DFT results

Li4SrP2 (space group R-3m) / the study of doping limits (r²SCAN+rVV10, against HSE06's band edges) / n-type doping limit below the conduction-band bottom: -0.62 eV / p-type doping limit above the valence-band top: -0.30 eV / lower doping limit: -0.62 eV
ordered Ga0.25Al0.75N (space group Pm) / the study of doping limits (r²SCAN, against HSE06's band edges) / n-type doping limit below the conduction-band bottom: -0.06 eV / p-type doping limit above the valence-band top: 0.24 eV
erbium stannate pyrochlore / the study of doping limits (r²SCAN, against HSE06's band edges) / n-type doping limit below the conduction-band bottom: 0.41 eV / p-type doping limit above the valence-band top: 1.01 eV
HgBeTe2 (space group I-42d) / the study of doping limits (r²SCAN, against HSE06's band edges) / n-type doping limit below the conduction-band bottom: 0.65 eV / p-type doping limit above the valence-band top: -0.48 eV / lower doping limit: -0.48 eV
GaSiSe (space group R-3m) / the study of doping limits (r²SCAN+rVV10, against HSE06's band edges) / n-type doping limit below the conduction-band bottom: -0.03 eV / p-type doping limit above the valence-band top: -0.74 eV
CaCuSb (space group P63/mmc) / the study of doping limits (r²SCAN, against HSE06's band edges) / n-type doping limit below the conduction-band bottom: 0.471 eV / p-type doping limit above the valence-band top: -1.59 eV
ordered Cu2Hg0.6Zn0.4GeS4 (space group C2) / the study of doping limits (r²SCAN, against HSE06's band edges) / n-type doping limit below the conduction-band bottom: 0.52 eV / p-type doping limit above the valence-band top: 0.27 eV
Tl2ZnCl8 (space group C2/m) / the study of doping limits (r²SCAN+rVV10, against HSE06's band edges) / n-type doping limit below the conduction-band bottom: 0.42 eV / p-type doping limit above the valence-band top: 1.00 eV
chalcopyrite MgSiAs2 (space group I-42d) / the study of doping limits (r²SCAN, against HSE06's band edges) / n-type doping limit below the conduction-band bottom: 0.07 eV / p-type doping limit above the valence-band top: 0.04 eV / higher doping limit: 0.07 eV
Na4Sn3S8 (space group C2/c) / the study of doping limits (r²SCAN, against HSE06's band edges) / n-type doping limit below the conduction-band bottom: 0.41 eV / p-type doping limit above the valence-band top: 0.74 eV
CsDyZnSe3 (space group Cmcm) / the study of doping limits (r²SCAN, against HSE06's band edges) / n-type doping limit below the conduction-band bottom: 0.58 eV / p-type doping limit above the valence-band top: -0.23 eV / higher doping limit: 0.58 eV
1T-hafnium disulphide / the study of doping limits (r²SCAN+rVV10, against HSE06's band edges) / n-type doping limit below the conduction-band bottom: -0.91 eV